Q: What does r2SCAN shifted to the HSE06 gap give for TbHoZn2As2O2 (space group P4mm) (remark: 4f levels left out)?
A: The calculated absorption threshold measured from the band-gap energy is 0.69 eV, the photon energy at which the direct absorption coefficient reaches 10 μm⁻¹ is 2.95 eV, the optical absorption coefficient for vertical transitions at a wavelength of 589 nm is 0.11 per μm and the photovoltaic efficiency limit of a 0.5 μm film from direct optical transitions is 10.1 %.